Computed values

KIrO2 in P63/mmc
functional: DFT-PBEsol
directional harmonic mean hole mass ⟨1/m$_{h}$*⟩⁻¹: 2.464 m0
isotropic shear modulus μ (Hill approximation): 76.83 GPa
modulus of elasticity (Hill average): 192.6 GPa
elastic modulus C$_{11}$: 313.9 GPa
elastic modulus C$_{12}$: 91.82 GPa

Cd$_{3}$SnS$_{2}$Se$_{2}$ in Cmmm, on the lattice of Pb3SnS2Se2
functional: DFT-PBEsol
lowest Γ-point phonon frequency excluding acoustic modes (imaginary reported as negative): -111.6 1/cm

Ti$_{2}$AuB$_{2}$ in Cmmm
functional: PET-OMAD-S (machine-learned potential)
formation energy per atom: -0.82 eV/atom

CoPtF$_{6}$ in R$\bar{3}$, +1.6% biaxial strain in the (10-10) plane
functional: revM11
highest spin moment of any atom: 2.805 Bohr magnetons

Ag$_{2}$CuIn in P4/mmm
functional: DFT-r2SCAN
lattice parameter a: 4.015 angstrom
cell length c: 4.196 angstrom
mass density: 9.673 g/cm^3
average nearest-neighbor distance ⟨d$_{NN}$⟩: 2.839 angstrom

Y$_{2}$CN$_{2}$O$_{2}$ in P$\bar{3}$m1, -3% biaxial strain in the (0001) plane
functional: DFT-HSE06
calculated electronic band gap: 5.36 eV

ordered Cd$_{0.25}$Hg$_{0.75}$O in Pm, -1% biaxial strain in the (010) plane
functional: r²SCAN+D3(BJ)
energy relative to the unstrained structure: 1.654 meV atom⁻¹
average in-plane normal stress (+ tensile, − compressive): -1.793 GPa

ordered Cs$_{0.5}$Rb$_{0.5}$MgSb in P4mm
functional: DFT-PBEsol
elastic modulus C$_{13}$: 12.02 GPa
elastic modulus C$_{33}$: 26.40 GPa
elastic modulus C$_{44}$: 8.40 GPa
VRH Poisson's ratio: 0.241
polycrystalline P-wave velocity: 3.011 km/s
speed of sound (shear waves, polycrystal): 1.758 km/s